Within r²SCAN with semicore states, an O atom (bonded to 2 In and 1 Zn at 1.91 to 2.06 Å) in a-In–Ga–Zn–O with cation ratio In:Ga:Zn = 3:1:2 (quenched structure 6, no defects) (remark: such values missed their lab check; a learned potential made the glass) is found to have a quadrupole coupling C_Q of ¹⁷O of 5.18 MHz.
An O atom (bonded to 3 In and 1 Zn; 3.56 Å from the defect) at an O vacancy holding one H (charge -1; as H on metal; the missing O was bonded to 2 In, 1 Ga and 1 Zn; nearest metals Zn at 1.8 Å, In at 1.8 Å, Zn at 2.5 Å, In at 2.7 Å and In at 3.5 Å) in amorphous In-Ga-Zn oxide (In:Ga:Zn = 4:1:1) was studied in LAK on r²SCAN geometries (remark: such values missed their lab check; a learned potential made the glass; it may ionize in a larger cell; metals trap two of the electrons, and in HSE06 such forms are almost never as stable as charge +1), where its quadrupole coupling C_Q of ¹⁷O equals 2.76 MHz.
An O atom (bonded to 2 In and 1 Ga; 3.47 Å from the defect) at an O vacancy holding one H (charge -1; as H on metal; the missing O was bonded to 2 In and 2 Zn; nearest metals Zn at 1.9 Å, In at 2.0 Å, In at 2.5 Å, Zn at 2.8 Å and In at 3.5 Å) in a-InGaZnO₄ model prepared by cooling at 270 K/ps was studied in HSE06 on r²SCAN geometries (remark: such values missed their lab check; a learned potential made the glass; metals trap two of the electrons, and in HSE06 such forms are almost never as stable as charge +1; includes a lasting rearrangement of the glass), where its quadrupole coupling C_Q of ¹⁷O equals 5.92 MHz.
An O atom (bonded to 1 In, 2 Ga and 1 Zn; 2.55 Å from the defect) at an O vacancy holding two H (charge +2; as one H on metal and a hydroxyl; the missing O was bonded to 2 Ga and 1 Zn; nearest metals Ga at 1.8 Å, Ga at 1.9 Å, Zn at 2.1 Å, Ga at 2.5 Å and Ga at 3.7 Å) in a-In–Ga–Zn–O with cation ratio In:Ga:Zn = 2:1:1 was studied in LAK on r²SCAN geometries (remark: such values missed their lab check; a learned potential made the glass; the sign means little, as η is near 1), where its quadrupole coupling C_Q of ¹⁷O equals 3.59 MHz.
Within r2SCAN, an O atom (bonded to 4 In at 2.11 to 2.19 Å) in amorphous form of In₂O₃ (quenched structure 4, no defects) (remark: such values missed their lab check; a learned potential made the glass) is found to have a quadrupole coupling C_Q of ¹⁷O of -1.18 MHz and a field-gradient asymmetry η of 0.44.
An O atom (bonded to 4 In; 2.96 Å from the defect) at interstitial H (charge +1; as a hydroxyl; nearest metals In at 2.7 Å, In at 2.7 Å, In at 2.9 Å, Ga at 2.9 Å and In at 3.0 Å) in amorphous indium-gallium oxide (1:1 In:Ga) was studied in r2SCAN (remark: such values missed their lab check; a learned potential made the glass), where its quadrupole coupling C_Q of ¹⁷O equals 1.38 MHz and its field-gradient asymmetry η equals 0.16.
Within LAK on r²SCAN geometries, an O atom (bonded to 3 In; 2.80 Å from the defect) at an O vacancy holding one H (charge -1; as H on metal; the missing O was bonded to 2 In and 2 Zn; nearest metals Zn at 1.8 Å, In at 2.0 Å, Zn at 2.3 Å, In at 2.7 Å and In at 3.7 Å) in a-In–Ga–Zn–O with cation ratio In:Ga:Zn = 5:1:6 (remark: such values missed their lab check; a learned potential made the glass; it may ionize in a larger cell; metals trap two of the electrons, and in HSE06 such forms are almost never as stable as charge +1) is found to have a quadrupole coupling C_Q of ¹⁷O of 4.11 MHz.
Within LAK on r²SCAN geometries, an O atom (bonded to 1 In, 1 Ga and 1 Zn; 2.58 Å from the defect) at an O vacancy (charge 0; the missing O was bonded to 1 In and 2 Ga; nearest metals In at 1.6 Å, Ga at 1.7 Å, Ga at 2.9 Å, In at 3.1 Å and Zn at 3.4 Å) in amorphous In-Ga-Zn oxide (In:Ga:Zn = 1:2:1) (remark: such values missed their lab check; a learned potential made the glass; includes a lasting rearrangement of the glass) is found to have a quadrupole coupling C_Q of ¹⁷O of 5.25 MHz.
Within LAK on r²SCAN geometries, an O atom (bonded to 3 In and 1 Zn; 3.54 Å from the defect) at interstitial H (charge +1; as a hydroxyl; nearest metals In at 2.6 Å, In at 2.6 Å, Ga at 2.7 Å, In at 3.1 Å and Zn at 3.2 Å) in a-In–Ga–Zn–O with cation ratio In:Ga:Zn = 10:1:1 (remark: such values missed their lab check; a learned potential made the glass) is found to have a quadrupole coupling C_Q of ¹⁷O of -2.67 MHz.
Within HSE06 on r²SCAN geometries, an O atom (bonded to 2 In and 1 Zn; 3.95 Å from the defect) at an O vacancy holding two H (charge +2; as one H on metal and a hydroxyl; the missing O was bonded to 1 In, 1 Ga and 2 Zn; nearest metals Zn at 1.8 Å, Zn at 2.0 Å, Ga at 2.2 Å, In at 2.9 Å and Zn at 3.3 Å) in amorphous In-Ga-Zn oxide (In:Ga:Zn = 2:1:2) (remark: such values missed their lab check; a learned potential made the glass) is found to have a quadrupole coupling C_Q of ¹⁷O of 4.44 MHz.
An O atom (bonded to 2 In and 1 Zn; 3.38 Å from the defect) at an O vacancy (charge +2; the missing O was bonded to 3 In and 1 Zn; nearest metals Zn at 2.1 Å, In at 2.2 Å, In at 2.5 Å, In at 2.7 Å and Zn at 3.4 Å) in amorphous indium-zinc oxide (1:1 In:Zn) was studied in HSE06 on r²SCAN geometries (remark: such values missed their lab check; a learned potential made the glass), where its quadrupole coupling C_Q of ¹⁷O equals 5.77 MHz.
Within HSE06 on r²SCAN geometries, an O atom (bonded to 3 Ga; to 4 Ga without the defect; 2.88 Å from the defect) at an O vacancy holding one H (charge -1; as H on metal; the missing O was bonded to 2 Ga and 2 Zn; nearest metals Ga at 1.4 Å, Ga at 1.7 Å, Ga at 2.1 Å, Ga at 3.0 Å and Ga at 3.6 Å) in amorphous gallium-zinc oxide (5:1 Ga:Zn) (remark: such values missed their lab check; a learned potential made the glass; metals trap two of the electrons, and in HSE06 such forms are almost never as stable as charge +1) is found to have a quadrupole coupling C_Q of ¹⁷O of 4.79 MHz.
An O atom (bonded to 2 In and 2 Ga; 2.59 Å from the defect) at interstitial H (charge -1; as a hydroxyl; nearest metals Ga at 2.3 Å, Ga at 2.6 Å, Ga at 2.7 Å, In at 2.8 Å and Ga at 3.1 Å) in amorphous In-Ga oxide (In:Ga = 1:2) was studied in LAK on r²SCAN geometries (remark: such values missed their lab check; a learned potential made the glass; metals trap two of the electrons, and in HSE06 such forms are almost never as stable as charge +1; includes a lasting rearrangement of the glass), where its quadrupole coupling C_Q of ¹⁷O equals -3.56 MHz.
Within HSE06 on r²SCAN geometries, an O atom (of a hydroxyl; neighbours Zn at 2.01 Å (which has 4 O), Zn at 2.02 Å (4 O), Zn at 2.17 Å (4 O); H at 0.974 Å; 0.97 Å from the defect) at an O vacancy holding two H (charge +2; as one H on metal and a hydroxyl; the missing O was bonded to 1 Ga and 2 Zn; nearest metals Ga at 1.8 Å, Zn at 1.9 Å, Zn at 2.9 Å, Ga at 3.3 Å and Zn at 3.4 Å) in a-In–Ga–Zn–O with cation ratio In:Ga:Zn = 1:1:4 (remark: such values missed their lab check; a learned potential made the glass) is found to have a quadrupole coupling C_Q of ¹⁷O of -5.58 MHz and a field-gradient asymmetry η of 0.24.
Within r2SCAN, an O atom (bonded to 4 Zn; 3.81 Å from the defect) at interstitial H (charge -1; as a hydroxyl; nearest metals Ga at 2.3 Å, Zn at 2.4 Å, Ga at 2.7 Å, Ga at 2.8 Å and Zn at 2.9 Å) in amorphous Ga-Zn oxide (Ga:Zn = 1:2) (remark: such values missed their lab check; a learned potential made the glass; metals trap two of the electrons, and in HSE06 such forms are almost never as stable as charge +1) is found to have a quadrupole coupling C_Q of ¹⁷O of -2.71 MHz and a field-gradient asymmetry η of 0.89.
An O atom (bonded to 2 In and 1 Ga; 2.77 Å from the defect) at interstitial H (charge -1; as H on metal; nearest metals In at 1.9 Å, In at 2.0 Å, Zn at 2.8 Å, In at 2.9 Å and Ga at 3.2 Å) in a-In–Ga–Zn–O with cation ratio In:Ga:Zn = 1:4:1 was studied in LAK on r²SCAN geometries (remark: such values missed their lab check; a learned potential made the glass; usually not the lowest form at this charge), where its quadrupole coupling C_Q of ¹⁷O equals 3.83 MHz.
Within r2SCAN, an O atom (bonded to 2 In, 1 Ga and 1 Zn; 2.65 Å from the defect) at interstitial H (charge -1; as H on metal; nearest metals Zn at 1.5 Å, In at 2.0 Å, In at 3.3 Å, Zn at 3.6 Å and In at 3.7 Å) in amorphous In-Ga-Zn oxide (In:Ga:Zn = 1:1:2) (remark: such values missed their lab check; a learned potential made the glass; usually not the lowest form at this charge; includes a lasting rearrangement of the glass) is found to have a quadrupole coupling C_Q of ¹⁷O of 3.44 MHz and a field-gradient asymmetry η of 0.29.
An O atom (bonded to 2 Ga and 2 Zn; 3.00 Å from the defect) at an O vacancy holding one H (charge +1; as H on metal; the missing O was bonded to 1 In and 2 Zn; nearest metals Zn at 1.9 Å, In at 2.1 Å, Zn at 2.4 Å, Zn at 3.0 Å and Zn at 3.0 Å) in amorphous In-Ga-Zn oxide (In:Ga:Zn = 1:3:6) was studied in LAK on r²SCAN geometries (remark: such values missed their lab check; a learned potential made the glass), where its quadrupole coupling C_Q of ¹⁷O equals -1.91 MHz.
An O atom (bonded to 1 In and 2 Ga at 1.82 to 2.09 Å) in a-In–Ga–Zn–O with cation ratio In:Ga:Zn = 4:2:3 (quenched structure 5, no defects) was studied in r2SCAN (remark: such values missed their lab check; a learned potential made the glass), where its quadrupole coupling C_Q of ¹⁷O equals 5.74 MHz and its field-gradient asymmetry η equals 0.30.
Within HSE06 on r²SCAN geometries, an O atom (bonded to 2 In and 2 Zn; 3.74 Å from the defect) at an O vacancy holding one H (charge +1; as H on metal; the missing O was bonded to 3 In and 1 Zn; nearest metals Zn at 2.2 Å, In at 2.2 Å, In at 2.3 Å, In at 2.3 Å and Zn at 3.4 Å) in amorphous In-Zn oxide (In:Zn = 2:1) (remark: such values missed their lab check; a learned potential made the glass) is found to have a quadrupole coupling C_Q of ¹⁷O of 2.41 MHz.
An O atom (bonded to 2 In and 2 Zn; 3.95 Å from the defect) at interstitial H (charge -1; as a hydroxyl; nearest metals In at 2.3 Å, Zn at 2.4 Å, Zn at 2.5 Å, Zn at 2.5 Å and Zn at 2.6 Å) in amorphous indium-zinc oxide (1:5 In:Zn) was studied in r2SCAN (remark: such values missed their lab check; a learned potential made the glass; metals trap two of the electrons, and in HSE06 such forms are almost never as stable as charge +1), where its quadrupole coupling C_Q of ¹⁷O equals -2.34 MHz and its field-gradient asymmetry η equals 0.49.
An O atom (bonded to 3 In and 1 Zn; 2.96 Å from the defect) at an O vacancy holding one H (charge +1; as H on metal; the missing O was bonded to 2 In and 2 Zn; nearest metals In at 2.1 Å, Zn at 2.2 Å, In at 2.5 Å, Zn at 2.7 Å and Zn at 2.7 Å) in amorphous indium-zinc oxide (1:3 In:Zn) was studied in r2SCAN (remark: such values missed their lab check; a learned potential made the glass), where its quadrupole coupling C_Q of ¹⁷O equals 2.55 MHz and its field-gradient asymmetry η equals 0.60.
An O atom (bonded to 3 In and 1 Ga; to 2 In and 1 Ga without the defect; 3.95 Å from the defect) at an O vacancy holding one H (charge -1; as H on metal; the missing O was bonded to 2 In and 2 Zn; nearest metals Zn at 2.0 Å, In at 2.3 Å, In at 2.4 Å, Ga at 2.5 Å and Zn at 2.6 Å) in a-In–Ga–Zn–O with cation ratio In:Ga:Zn = 3:1:1 was studied in r2SCAN (remark: such values missed their lab check; a learned potential made the glass; it may ionize in a larger cell; metals trap two of the electrons, and in HSE06 such forms are almost never as stable as charge +1; the sign means little, as η is near 1), where its quadrupole coupling C_Q of ¹⁷O equals 3.53 MHz and its field-gradient asymmetry η equals 0.91.
Within r2SCAN, an O atom (bonded to 2 In and 1 Ga at 1.88 to 2.13 Å) in amorphous In-Ga-Zn oxide (In:Ga:Zn = 2:1:3) (defect-free, quenched sample 2) (remark: such values missed their lab check; a learned potential made the glass) is found to have a quadrupole coupling C_Q of ¹⁷O of 3.69 MHz and a field-gradient asymmetry η of 0.67.
An O atom (bonded to 2 Ga and 1 Zn; 3.97 Å from the defect) at interstitial H (charge -1; as H on metal; nearest metals Zn at 1.7 Å, Zn at 1.7 Å, Ga at 2.8 Å, Ga at 3.0 Å and Ga at 3.4 Å) in a-In–Ga–Zn–O with cation ratio In:Ga:Zn = 1:3:2 was studied in LAK on r²SCAN geometries (remark: such values missed their lab check; a learned potential made the glass; usually not the lowest form at this charge), where its quadrupole coupling C_Q of ¹⁷O equals 4.74 MHz.
Within r2SCAN, an O atom (bonded to 3 Ga; 1.80 Å from the defect) at interstitial H (charge -1; as a hydroxyl; nearest metals Ga at 2.4 Å, Ga at 2.6 Å, Ga at 2.7 Å, Ga at 2.8 Å and Ga at 2.9 Å) in amorphous Ga2O3 (remark: such values missed their lab check; a learned potential made the glass; metals trap two of the electrons, and in HSE06 such forms are almost never as stable as charge +1; includes a lasting rearrangement of the glass; the sign means little, as η is near 1) is found to have a quadrupole coupling C_Q of ¹⁷O of -4.68 MHz and a field-gradient asymmetry η of 0.99.
Within HSE06 on r²SCAN geometries, an O atom (bonded to 1 In and 3 Zn; 3.79 Å from the defect) at interstitial H (charge -1; as a hydroxyl; nearest metals Zn at 2.4 Å, In at 2.6 Å, Zn at 2.6 Å, In at 2.7 Å and Zn at 2.9 Å) in amorphous In-Ga-Zn oxide (In:Ga:Zn = 5:1:3) (remark: such values missed their lab check; a learned potential made the glass; it may ionize in a larger cell; metals trap two of the electrons, and in HSE06 such forms are almost never as stable as charge +1; includes a lasting rearrangement of the glass) is found to have a quadrupole coupling C_Q of ¹⁷O of 3.01 MHz.
An O atom (bonded to 3 In and 1 Ga at 1.89 to 2.36 Å) in a-In–Ga–Zn–O with cation ratio In:Ga:Zn = 2:2:1 (quenched structure 3, no defects) was studied in LAK on r²SCAN geometries (remark: such values missed their lab check; a learned potential made the glass), where its quadrupole coupling C_Q of ¹⁷O equals 4.31 MHz.